First-principles data

compound & symmetry & method & spread of the absorption onset energy E$_{onset}$ between polarisations [eV] & electronic contribution to the relative permittivity at the independent-particle level & theoretical maximum solar cell efficiency for a film 500 nm thick [%] & absorption coefficient at 589 nm [per μm] \\
\hline
hexagonal InBO$_2$ & P-6m2 & r2SCAN+rVV10 with independent particles and HSE06's gap & 0.77 & 6.05 & 16.1 & 8.59 \\